As measured, Na2O (Fm-3m) has a formation enthalpy of -414.22 kJ/mol (298.15 K). At the MACE-MPA-0 (machine-learned potential) level, orthorhombic disodium oxide (Pnma) shows a formation energy of -1.24 eV atom⁻¹.
According to PET-OMAD-S (machine-learned potential), cubic ordered Sr0.75Ca0.25F2 (Pm-3m) has an enthalpy of mixing ΔH_mix from the Fm-3m end members CaF2 and SrF2 of 9.718 meV/atom.
At the PET-MAD-S 1.6 (machine-learned potential) level, Sr2AuP (R3m) shows a formation energy of -1.01 eV atom⁻¹.
According to DFT (PBEsol), orthorhombic Ti2TaAl9 (Fmmm) has a density of states within about 0.4 eV of the Fermi energy of 0.351 states/eV per atom, a VRH shear modulus G of 100.3 GPa, an aggregate Young's modulus Y (VRH) of 235.6 GPa, a Poisson's ratio (Voigt–Reuss–Hill average) of 0.175, a polycrystalline P-wave velocity of 7.426 km/s and an aggregate shear-wave velocity V_S of 4.660 km/s.